Task: estimate the DFT-PBEsol result for Na2Pt2P2S7O (Cm) (remark: doubtful: the cell and its end members may not have kept one structure).
Answer: mixing energy relative to NaPtPS4 and NaPtPO4 in the I4/mcm structure 9.662 meV per atom

Q: What does DFT (r2SCAN) give for NaPtPS2O2 (Ima2) (remark: doubtful: the cell and its end members may not have kept one structure)?
A: The mixing energy relative to NaPtPS4 and NaPtPO4 in the I4/mcm structure is 27.13 meV per atom.